Task: estimate the DFT-r2SCAN result for an N dangling bond (backed by two Si) with added F near the interface of nitrided SiO2 on Si(001) (2.0 Å into the amorphous SiO2 from interface 2) (remark: one site in one model; the site was built around H, so may be tight; a lower structure may be missing; not checked against measurements).
Answer: F detachment energy to a free atom (electron chemical potential at the Si valence band top, positive if bound) 2.21 eV, E<sub>b</sub> vs. free F atom (E<sub>F</sub> at Si midgap, positive if bound) 1.83 eV and binding energy referenced to a single F atom in vacuum (n-type limit with E<sub>F</sub> at the Si CBM, positive for exothermic binding) 1.45 eV

Q: What does DFT-r2SCAN give for oxygen vacancy with incorporated fluorine near the interface between amorphous SiO<sub>2</sub> and the amorphous InGaZnO<sub>4</sub> beneath it (1.2 Å into the amorphous InGaZnO4 from interface 2) (remark: one site in one model; includes a wider rearrangement of the stack; a lower structure may be missing; not checked against measurements)?
A: The energy required to remove the F atom to a free atom, with the Fermi level at the VBM of amorphous InGaZnO<sub>4</sub> is 4.22 eV and the F binding energy with E<sub>F</sub> at midgap of a-InGaZnO<sub>4</sub> (free-atom reference, positive = bound) is 4.97 eV.

Q: What does HISS give for an O vacancy with added F near the interface of amorphous HfO2 on amorphous InGa3Zn2O8 (2.5 Å into the amorphous InGa3Zn2O8 from interface 1) (remark: one site in one model; not checked against measurements)?
A: The fluorine binding energy (positive when bound, relative to the free atom) for a charge-conserving reaction at q = +1 is 5.78 eV and the detachment energy of fluorine as a free atom when the Fermi level lies at the conduction band edge of amorphous InGa<sub>3</sub>Zn<sub>2</sub>O<sub>8</sub> is 4.86 eV.

Task: estimate the DFT-r2SCAN result for oxygen vacancy with incorporated fluorine near the interface between amorphous Al<sub>2</sub>O<sub>3</sub> and the amorphous In<sub>3</sub>GaZn<sub>2</sub>O<sub>8</sub> beneath it (5.2 Å into the amorphous Al2O3 from interface 1) (remark: one site in one model; not checked against measurements).
Answer: fluorine binding energy (positive when bound, relative to the free atom) for a charge-conserving reaction at q = +1 7.43 eV